formula; case; theory; remark; E_seg relative to the most stable site in bulk Mo (negative if bound) [eV]
bcc Mo Σ17 (1 -5 5)/(-7 -1 1) asymmetric grain boundary (61.9°) with interstitial C; site ranked 61 of 64 by stability with a machine-learned interatomic potential (1 = most stable), 0.71 solute atoms/nm²; r2SCAN; not checked against measurements; -0.07